Simulation summary

## bare TiN(100), reaction [C8H17O3P]H* + MoO2Cl2 → [C8H17O3P]MoOCl2(OH)* at a full inhibitor layer of octylphosphonic acid (bound by OctPO3H2 → PC8H18O3* + ½ H2; 5.0 per nm²), 1.78 nm² cell, gas at 10 Pa
transition-state theory on rev-vdW-DF2//r2SCAN+rVV10 results
remark: not checked against measurements; from a constrained structure, not a true saddle; the product can fall back, so it assumes a further step that takes 1 s; the top may be a constrained point on the way into the layer; the top may be too high; with estimated vibrations
common logarithm of the net per-site reaction rate in s⁻¹ at 250 °C, competition from other reactions ignored: -4.8
common logarithm of the net per-site reaction rate in s⁻¹ at 400 °C, competition from other reactions ignored: -6.7
common logarithm of the net per-site reaction rate in s⁻¹ at 550 °C, competition from other reactions ignored: -8.0

## clean (100) surface of copper, reaction Ru(EtCp)2 → C14H17Ru* + H* (by C-H scission; Ru(EtCp)2 = bis(ethylcyclopentadienyl)ruthenium) at a full inhibitor layer of aniline (bound by aniline → C6H6N* + ½ H2; 3.9 per nm²), less one molecule per cell,, 1.01 nm² slab cell, gas phase at 10 Pa
transition-state theory on r2SCAN+rVV10 results
remark: not checked against measurements; assumes that the H is carried off; crowded by its periodic images; the inhibitors move aside, over an unknown barrier; with estimated vibrations
common logarithm of the net per-site reaction rate in s⁻¹ at 150 °C, competition from other reactions ignored: -7.1
common logarithm of the net per-site reaction rate in s⁻¹ at 250 °C, competition from other reactions ignored: -5.9
common logarithm of the net per-site reaction rate in s⁻¹ at 350 °C, competition from other reactions ignored: -5.0

## OH-terminated amorphous Al2O3 (7.2 OH nm⁻²), reaction O-H* + MoO2Cl2 → O-MoO2Cl* + HCl at a full inhibitor layer of (dimethylamino)dimethyl(octyl)silane (bound by SiMe2(nOct)(NMe2) + H* → SiC10H23* + C2H7N; 2.7 per nm²), less one molecule per cell,, 1.11 nm² slab cell, gas phase at 10 Pa
transition-state theory on optB88-vdW//r2SCAN+rVV10 results
remark: not checked against measurements; from a constrained structure, not a true saddle; one patch of a glass that a learned potential made; the separated products may be too high; the slab has a lower form; the top may be a constrained point on the way into the layer; with estimated vibrations
common logarithm of the net per-site reaction rate in s⁻¹ at 250 °C, competition from other reactions ignored: 1.2
common logarithm of the net per-site reaction rate in s⁻¹ at 400 °C, competition from other reactions ignored: 0.4
common logarithm of the net per-site reaction rate in s⁻¹ at 550 °C, competition from other reactions ignored: -0.1

## clean (110) surface of molybdenum, reaction MoO2Cl2 → MoOCl2* + O* at a full inhibitor layer of butanethiol (bound by BuSH → C4H9S* + ½ H2; 5.9 per nm²), less one molecule per cell,, 1.54 nm² slab cell, gas phase at 10 Pa
transition-state theory on rev-vdW-DF2//r2SCAN+rVV10 results
remark: not checked against measurements; from a constrained structure, not a true saddle; its electronic state is in doubt; the adsorbed precursor is ionized, so this holds only at about one per cell; the top may be a constrained point on the way into the layer; with estimated vibrations
common logarithm of the net per-site reaction rate in s⁻¹ at 250 °C, competition from other reactions ignored: 3.6
common logarithm of the net per-site reaction rate in s⁻¹ at 400 °C, competition from other reactions ignored: 2.8
common logarithm of the net per-site reaction rate in s⁻¹ at 550 °C, competition from other reactions ignored: 2.3